## an O vacancy with added 2 H near the interface of orthorhombic Hf0.5Zr0.5O2(100) on amorphous SiO2, 5.9 Å into the orthorhombic Hf0.5Zr0.5O2 from interface 1
DFT (r2SCAN) results
remark: one site in one model; not checked against measurements
binding energy (positive if bound) relative to 2 separate atoms of interstitial H 6.2 Å into the orthorhombic Hf0.5Zr0.5O2 (Fermi level at mid-gap of orthorhombic Hf0.5Zr0.5O2): 0.92 eV
binding energy (positive if bound) relative to 2 separate atoms of interstitial H 6.2 Å into the orthorhombic Hf0.5Zr0.5O2 (Fermi level at the CBM of orthorhombic Hf0.5Zr0.5O2): 0.76 eV

## Ta₂N (ditantalum nitride) (space group P-31m, No. 162), Rh diffusion via vacancies, substitutional on the Ta site, paired with V_Ta
PBEsol on r2SCAN geometries results
remark: not checked against measurements; activation energies built on it missed their lab check
barrier to migration parallel to the (001) plane: 3.37 eV
upper limit on the migration energy for diffusion in all three dimensions: 3.87 eV
peak energy of the highest impurity–vacancy exchange step, measured from the most strongly bound impurity–vacancy pair: 1.83 eV

## conversion of adsorbed NiHCl and adsorbed hydrogen into adsorbed NiCl and adsorbed H₂ on Ni(111)
RPBE//rev-vdW-DF2 results
remark: this method puts whole depositions too far uphill
reaction energy with each species adsorbed separately: 0.90 eV

## OH⁻-induced Si–Si cleavage of Si(SiH₃)F₂-SiH₃ in water (cluster model for Si), associative pathway, 2 additional explicit waters, etchant concentration 1 mol/L
PBE0-D3(BJ)/SMD//B3LYP-D4 results
remark: this method missed its lab check; no saddle was found, so a constrained structure stands in for it; in ωB97M-V/SMD it lies below a neighboring minimum, so is no barrier from that side
G_rel of the 1st TS (forming Si–O bond, 25 °C, zero at separated reactants): 36.0 kJ/mol

## nitrogen substituting for oxygen together with added hydrogen near the amorphous SiO₂/amorphous InGaZnO₄ interface, z = 6.3 Å into amorphous InGaZnO₄, with z = 0 at interface 2
hybrid DFT (HSE06) results
remark: one site in one model; not checked against measurements
detachment energy of hydrogen as a free atom, with the charge state staying at 0: 4.34 eV
binding energy Eb referenced to an isolated H atom, positive for a bound state, for the Fermi level at the conduction band minimum of amorphous InGaZnO₄: 3.80 eV

## shorted FeCAP made of (001)-oriented Pca21 Hf₀.₅Zr₀.₅O₂ and (111)-oriented, tantalum-terminated TaN electrodes, 8 cation planes thick, ordered alloy, rock-salt TaN strained to fit the film, abrupt single-domain model, polarization counted from cubic fluorite, with 1/2 O removed and 1/2 N added for each outermost cation at its top interface, at the bottom electrode
PBEsol with a finer k-mesh on r2SCAN+rVV10 geometries results
remark: the same calculation in r2SCAN+rVV10 missed its lab check; an electrode reconstructed; a band edge is near the Fermi level in r2SCAN+rVV10, so carriers may spill into the film; electrons in the film probably pin an interface's barrier; includes any change in the interface's bonding
switching-induced shift of the electron injection barrier (P away from minus toward the electrode): -0.83 eV

## Co(tmeda)Cl2 adsorbed on Co/Si-terminated CoSi(100) precovered with 6.4 Cl per nm², 1.56 nm² cell, tmeda: tetramethylethylenediamine
optB88-vdW//rev-vdW-DF2 results
remark: the same calculation in rev-vdW-DF2 missed its lab check on clean surfaces; it binds differently on the clean surface
change in adsorbate binding energy from the clean surface (positive = weakened, negative = strengthened): 2.23 eV

## SiBr₃ adsorbate on a Sc/Si-terminated ScSi(010) slab (bulk axes c < a < b)
rev-vdW-DF2 results
remark: this method missed its lab check
formation energy relative to HBr(g), SiH₄(g) and H₂(g): -4.96 eV

## MgZn₇Se₈ (space group F-43m, No. 216), Mn-for-Mg substitution (Mn(Mg)), ordered phase of the alloy
DFT (r2SCAN) results
number of singly occupied orbitals in the 0 charge state: 5
m_loc(Mn), q = 0, PAW-sphere projection: 4.37 μ_B

## one Cl atom on a free-standing trigonal prismatic (1H) MoS₂ monolayer with one top-plane S atom removed
HSE06-D3(BJ) on r2SCAN+rVV10 geometries results
remark: r2SCAN+rVV10 missed the one such barrier measured; bonds of the sheet break open; new bonds form within the sheet; the guest pulls one of the sheet's atoms from its place; partly strain, at r2SCAN+rVV10's lattice constant
transition-state energy for permeation relative to the free atom: 2.87 eV
energy relative to ½ Cl₂ at the transition state for passing through: 4.19 eV
penetration TS energy referenced to an adatom on the defect-free sheet: 3.67 eV

## rutile tin dioxide (space group P4₂/mnm, No. 136), N–N defect pair (N(O)–N(O)), charge +1, spin 1/2, about C1 symmetry, nucleus: N with 1 N at 1.42 Å and 2 Sn at 2.09 to 2.13 Å, part of the defect and with the most spin
hybrid DFT (HSE06) results
remark: this charge is never the stable one
¹⁴N Fermi contact hyperfine constant: 33.9 MHz
nitrogen-14 anisotropic hyperfine parameter (A∥ − a)/2: 34.1 MHz
¹⁴N quadrupole coupling constant e²qQ/h: -4.31 MHz
asymmetry parameter of the electric-field-gradient (EFG) tensor: 0.45
Voronoi spin population of the atom: 0.671 electrons
Ns↑ − Ns↓ in the atom's PAW sphere: 0.020 electrons

## transition state of the gas-phase protolysis Pt(CH3)2CpF + HF → Pt(CH3)CpF2 + CH4, on the singlet potential energy surface
ωB97X-D3(BJ) results
Pt-C distance (breaking bond): 2.23 Å
Pt–C Mayer BO (bond being broken): 0.57
H-F distance (breaking bond): 1.38 Å
H–F Mayer BO (bond being broken): 0.26
forming Pt–F bond length: 2.13 Å
Mayer bond index for the forming Pt-F bond: 0.37